DFT results

θ-alumina (C2/m, monoclinic), Al-site Hf next to an O-site vacancy, charge 0, spin 1/2, on the Al site with 6 O at a mean 1.93 Å and the O site with 3 Al at a mean 1.79 Å, about Cs symmetry, nucleus: O with 3 Al at 1.74 to 1.87 Å, 3.34 Å from the atom with the most spin, mean of 2 alike
functional: PBEsol on HSE06 geometries
¹⁷O hyperfine coupling (Axx + Ayy + Azz)/3: -37.6 MHz
A_dip(¹⁷O) (A∥ = A_iso + 2A_dip): -4.07 MHz
eQV_zz/h at the ¹⁷O nucleus: 3.74 MHz
Voronoi spin population of the atom: 0.035 electrons